First-principles data

## LiAlSe2 (Pna21), (010) surface, 16.5 Å film
LDA results
VBM depth below vacuum: 6.38 eV

## orthorhombic yttrium zirconium arsenide Y3ZrAs4 (Cmmm), phosphorus-on-arsenic substitution (next to 4 Y and 2 Zr), 1/16 substitution
r2SCAN+SOC results
DOS within ~0.4 eV of EF: 0.248 states/eV per atom

## tetragonal Sc-Pd-Ag compound Sc3PdAg2 (P4/mmm), (101) face, film thickness 9.5 Å
vdW-DF-C09 results
remark: doubtful: it includes the strain energy of another functional's geometry
surface energy γ: 1.81 J/m^2

## delta-Al3Ni2 (P-3m1), (11-20) face, film thickness 8.0 Å
r2SCAN+rVV10 results
surface energy γ: 2.08 J/m^2